Formula, Symmetry, Method, Remark, Logarithmic volume derivative of the magnetic moment, Bulk modulus B [GPa]
Mn2P3, "C2/m, #12", r2SCAN, -, 2.36, 73.0
Ni5(PO4)2(P2O7)2, "P2_1/c, #14", r2SCAN+U, -, 0.56, 62.9
NdMnGe, "P4/nmm, #129", r2SCAN, 4f moments left out, 0.43, 75.9
La4IrGe3, Pmm2, r2SCAN, -, 0.03, 70.7
Mn3ZnN antiperovskite, -, r2SCAN, -, 0.68, 132
WCr8, "I4/mmm, #139", r2SCAN, -, 2.02, 123
Ag2FeSn3Se8, "R-3m, #166", r2SCAN, -, 0.29, 58.7
La5CoPb3, P63/mcm, r2SCAN, -, 2.29, 47.9
Fe8Si2B3, "Pmmn, #59", r2SCAN, -, 1.01, 203
Cu2AuF8, "C2/m, #12", r2SCAN+rVV10, -, -0.08, 22.2
V2FeCoP2, Pmc21, r2SCAN, -, 11.1, 210
Sr2MnPtO6, "I4/m, #87", r2SCAN+U, -, 2.02, 152
HfMn4Ge6, "Fmm2, #42", r2SCAN, -, 2.47, 96.2
Ti5AlGe3, "P6_3/mcm, #193", r2SCAN, -, 3.39, 135
EuMn2O5, "Pbam, #55", r2SCAN+U, -, 0.21, 158
WCo7, "P-6m2, #187", r2SCAN, -, 1.50, 232
Ba2SrCaRh, "P4/mmm, #123", r2SCAN, -, 4.95, 18.9
Y2FeAl8, "P4/mmm, #123", r2SCAN, -, 2.03, 86.7
Co2Pt2O7, "Fd-3m, #227", r2SCAN+U, -, 1.01, 171
Sr2CaPtO6, "P2_1/c, #14", r2SCAN, -, 0.04, 123
NiPt5P, P4/mmm, r2SCAN, -, 0.82, 237
Gd3WO6(BO3), P63, r2SCAN, -, 0.02, 134
MnCoAl2, "P4/mmm, #123", r2SCAN, -, 1.63, 128
La2CoGa6, "Fm-3m, #225", r2SCAN, -, 21.7, 78.3